DFT results

Cs₂KSbCl₆ (P2₁/c) by r²SCAN+rVV10 => volume 33.9 Å³ per atom
AgGeO3 (Pmma) by HSE06 => theoretical least direct gap 2.27 eV
YSc₂IO₈ (Cmmm) by r²SCAN => electrons per atom (filled shells, Y 4d) 1.1, band centre from the valence band top (filled shells, Y 4d) -2.75 eV, electrons per atom (filled shells, Sc 3d) 1.2, band centre from the valence band top (filled shells, Sc 3d) -2.55 eV, electrons per atom (filled shells, I 5p) 1.4, band centre from the valence band top (filled shells, I 5p) -6.60 eV
AsBr5Cl6 (P-1) by r²SCAN+rVV10 => formation energy -0.33 eV per atom